First-principles data

At the r2SCAN+rVV10 level, O-site N (site 4 of 4) in CoNa4O4 (P-1) (1-in-16 replacement) (remark: not the ground state) shows a total magnetic moment per cell of 19 μ_B and a largest local magnetic moment (spin contribution) of 3.067 μ_B. At the r2SCAN level, VNbZrGe$_6$ (No. 3) shows a formation energy per atom of -0.31 eV/atom. At the r2SCAN level, the (001) face of WUC$_2$ (No. 62) (16.5-Å-thick slab) shows a mean distance to the closest neighbouring atom of 2.158 angstrom, a z$_{max}$ − z$_{min}$ of the slab's atomic positions of 15.83 angstrom and a shortest interatomic distance of 1.985 angstrom. According to PET-OMat-S (machine-learned potential), a neutral S interstitial in Hg2Zn4S3Se3 (P1) (24-atom cell, from the pure elements) has a formation enthalpy of 1.51 eV.